First-principles data

Crystal	Case	Functional	Remark	Result
In6WSSe4	sheet	PBE+D3(BJ)	doubtful: a label or description may not fit the structure that was computed	thickness excluding van der Waals radii 12.42 Å
Al2SeS	freestanding sheet	PBEsol	-	thickness excluding van der Waals radii 4.841 Å; unit cell dimension a 3.633 Å; mean Al-site bond distance (CN = 4) 2.433 Å
CaH4MgO4	freestanding sheet, using the CaH4CdO4 cell parameters	PBE	-	thickness excluding van der Waals radii 4.025 Å; mean Mg-site bond distance (CN = 6) 2.226 Å
tungsten rhenium oxide WReO6	freestanding sheet	PBEsol	-	thickness excluding van der Waals radii 6.273 Å; unit cell dimension a 3.743 Å; b lattice parameter 3.768 Å
GaHO2	freestanding sheet	PBE	-	thickness excluding van der Waals radii 0.001 Å; unit cell dimension a 2.872 Å; b lattice parameter 4.964 Å; mean Ga-site bond distance (CN = 4) 1.895 Å
AsTeCl	freestanding sheet	r²SCAN	-	thickness excluding van der Waals radii 4.694 Å; unit cell dimension a 3.726 Å
GeSc2S4	freestanding sheet	LDA	doubtful	thickness excluding van der Waals radii 9.513 Å
HfSSe	sheet	PBE	-	thickness excluding van der Waals radii 3.016 Å; unit cell dimension a 3.724 Å; mean Hf-site bond distance (CN = 6) 2.628 Å
NaNbCl6	sheet, +3% biaxial strain in its plane	PBEsol	doubtful	thickness excluding van der Waals radii 9.153 Å; d_min(Na–first shell) 2.833 Å; longest Na–neighbour distance in the first coordination sphere 3.002 Å
TiTe2	sheet	PBEsol	-	thickness excluding van der Waals radii 3.504 Å; unit cell dimension a 3.656 Å; mean Ti-site bond distance (CN = 6) 2.743 Å
gold monoiodide	freestanding sheet	PBE	-	thickness excluding van der Waals radii 4.375 Å
copper(II) oxide	freestanding sheet, using the SnO cell parameters	PBEsol	doubtful	thickness excluding van der Waals radii 0.561 Å
lithium tetraiodogallate	freestanding sheet	LDA	-	thickness excluding van der Waals radii 3.281 Å; unit cell dimension a 4.001 Å; b lattice parameter 6.880 Å; mean Ga-site bond distance (CN = 6) 2.777 Å
antimony(III) sulfide	freestanding sheet, -2% equibiaxial in-plane strain	PBE	doubtful	thickness excluding van der Waals radii 6.978 Å
zinc(II) oxide	freestanding sheet, using the NiO cell parameters	LDA	doubtful	thickness excluding van der Waals radii 1.085 Å
H2MnO2	freestanding sheet, -1% equibiaxial in-plane strain	PBEsol	-	thickness excluding van der Waals radii 4.086 Å; d_min(Mn–first shell) 2.162 Å; longest Mn–neighbour distance in the first coordination sphere 2.162 Å